DFT results

Q: What does optB86b-vdW give for an antiparallel bilayer of HfS2 sliding from AbC AcB to AbC BaC stacking (sites lettered from the bottom, anions in capitals) (remark: not checked against measurements; sensitive to the choice of valence shells)?
A: The interlayer binding energy is 20.71 meV/Å², the sliding barrier is 11.67 meV per unit cell, the sliding barrier per area is 1.033 meV/Å² and the peak interlayer shear stress is 249 MPa.

Task: estimate the r2SCAN+rVV10 result for multilayer MoSe2 with 4 layers in AbA–BcB–CbC–BcB registry (stacking listed bottom to top, anions in uppercase) (remark: not checked against measurements).
Answer: interlayer binding energy (per interface) 21.99 meV/Å², electrostatic potential step (vacuum above minus below) -49.0 mV and out-of-plane 2D polarization (positive upward) -0.434 pC/m

Task: estimate the DFT (LDA) result for an antiparallel bilayer of SnS2 on GaSe sliding from AbbA BaC to AbbA CbA stacking (registry given bottom first, anions in caps, strained to a shared lattice constant a) (remark: not checked against measurements; the LDA lacks long-range dispersion).
Answer: interlayer binding energy (in AbbA CbA stacking) 10.19 meV/Å²

Q: What does rev-vdW-DF2 give for R-type 2L-WSe2 in a sliding-induced stacking transition from AbA BcB to AbA CaC (with -1% biaxial strain applied, stacking notation starts at the bottom, capitals mark anions) (remark: not checked against measurements; sensitive to the choice of valence shells)?
A: The interlayer binding energy is 22.43 meV/Å², the sliding barrier is 15.67 meV per unit cell, the sliding barrier per area is 1.696 meV/Å² and the peak interlayer shear stress is 455 MPa.

Q: What does rev-vdW-DF2 give for 1L-PtSe2 on polar 1L-CuInP2Se6 (√3×√3-on-1×1 heterostructure, rotation angle θ = 30°, misfit strain in the polar layer, which is polarized toward the PtSe2 on its Cu-containing side) (remark: not checked against measurements)?
A: The interlayer binding energy is 20.17 meV/Å², the interlayer spacing between the facing atomic planes is 3.010 Å and the electrostatic potential step (vacuum above minus below) is 0.051 V.

Q: What does r2SCAN+rVV10 give for a 3-layer stack of H-MoTe2 in AbA BcB AbA stacking (sites lettered from the bottom, anions in capitals) (remark: not checked against measurements)?
A: The interlayer binding energy (per interface) is 21.39 meV/Å², the electrostatic potential step (vacuum above minus below) is 0.0 mV and the out-of-plane 2D polarization (positive upward) is 0.000 pC/m.

Q: What does rev-vdW-DF2 give for a parallel SnS2-on-ZrS2 bilayer undergoing a sliding-induced stacking transition from AbC AbC to AbC BcA (registry given bottom first, anions in caps, strained to a shared lattice constant a) (remark: not checked against measurements; sensitive to the choice of valence shells)?
A: The interlayer binding energy (in AbC AbC stacking) is 18.31 meV/Å², the sliding barrier (out of AbC AbC stacking) is 25.45 meV per unit cell, the sliding barrier per area (out of AbC AbC stacking) is 2.185 meV/Å², the sliding barrier (out of AbC BcA stacking) is 6.29 meV per unit cell and the peak interlayer shear stress (out of AbC AbC stacking) is 435 MPa.

Q: What does r2SCAN+rVV10 give for a 5-layer stack of BN in Ab Ba Ac Ca Ac stacking (stacking listed bottom to top, anions in uppercase) (remark: not checked against measurements)?
A: The interlayer binding energy (per interface) is 21.40 meV/Å², the electrostatic potential step (vacuum above minus below) is 125.2 mV and the out-of-plane 2D polarization (positive upward) is 1.109 pC/m.

Q: What does r2SCAN+rVV10 give for a 5-layer stack of WS2 in AbA BcB AbA CaC AcA stacking (sites lettered from the bottom, anions in capitals) (remark: not checked against measurements)?
A: The interlayer binding energy (per interface) is 22.42 meV/Å², the electrostatic potential step (vacuum above minus below) is 56.5 mV and the out-of-plane 2D polarization (positive upward) is 0.500 pC/m.

Task: estimate the optB86b-vdW result for the antiparallel PtS2 (top)/HfS2 (bottom) bilayer during a lateral shift from AbC AcB to AbC BaC stacking (registry given bottom first, anions in caps, strained to a shared lattice constant a) (remark: not checked against measurements; sensitive to the choice of valence shells).
Answer: interlayer binding energy (in AbC AcB stacking) 21.93 meV/Å², sliding barrier (out of AbC AcB stacking) 20.03 meV per unit cell, sliding barrier per area (out of AbC AcB stacking) 1.808 meV/Å², sliding barrier (out of AbC BaC stacking) 10.34 meV per unit cell and peak interlayer shear stress (out of AbC AcB stacking) 395 MPa

Task: estimate the DFT (LDA) result for a 5-layer stack of MoS2 in AbA BcB CbC BcB AbA stacking (stacking listed bottom to top, anions in uppercase) (remark: not checked against measurements; the LDA lacks long-range dispersion).
Answer: interlayer binding energy (per interface) 12.73 meV/Å²

Task: estimate the rev-vdW-DF2 result for a vertical heterostructure of one BN monolayer on one polar α-In2Se3-type Al2Se3 monolayer (√7×√7 on √3×√3 cells, rotated by 11°, the polar layer strained to fit, the polar layer's dipole towards BN, which lies on its fourfold side) (remark: not checked against measurements).
Answer: interlayer binding energy 15.01 meV/Å², interlayer spacing between the facing atomic planes 3.480 Å and electrostatic potential step (vacuum above minus below) 1.826 V

Q: What does r2SCAN+rVV10 give for a bilayer of WSSe (S-W-Se from the bottom) on WSe2 sliding from AbA BaB to AbA CbC stacking (registry given bottom first, anions in caps, strained to a shared lattice constant a) (remark: not checked against measurements)?
A: The interlayer binding energy (in AbA BaB stacking) is 21.91 meV/Å², the sliding barrier (out of AbA BaB stacking) is 23.12 meV per unit cell, the sliding barrier per area (out of AbA BaB stacking) is 2.499 meV/Å², the sliding barrier (out of AbA CbC stacking) is 4.98 meV per unit cell and the peak interlayer shear stress (out of AbA BaB stacking) is 544 MPa.

Task: estimate the DFT (LDA) result for trilayer WS2–MoS2–WS2 stacked AbA–BcB–AbA from the bottom up (registry given bottom first, anions in caps, strained to a shared lattice constant a) (remark: not checked against measurements; the LDA lacks long-range dispersion).
Answer: interlayer binding energy (per interface) 12.57 meV/Å²

Task: estimate the optB86b-vdW result for monolayer GaSe-type AlS on a polar monolayer of α-In2Se3 (2×2 on √3×√3 cells, rotated by 30°, the polar layer strained to fit, the polar layer's dipole towards GaSe-type AlS, which lies on its fourfold side) (remark: not checked against measurements).
Answer: interlayer binding energy 15.74 meV/Å², interlayer spacing between the facing atomic planes 3.400 Å and electrostatic potential step (vacuum above minus below) 1.204 V

Q: What does r2SCAN+rVV10 give for a vertical heterostructure of one ZrSe2 monolayer on one polar α-In2Se3-type Ga2Se3 monolayer (1×1-on-1×1 interface, polar layer strained to the common lattice, its dipole oriented away from the ZrSe2 adjoining its hexacoordinate side) (remark: not checked against measurements)?
A: The interlayer binding energy is 17.63 meV/Å², the interlayer spacing between the facing atomic planes is 3.110 Å and the electron transfer from the polar layer to ZrSe2 is -0.34 ×10¹² cm⁻².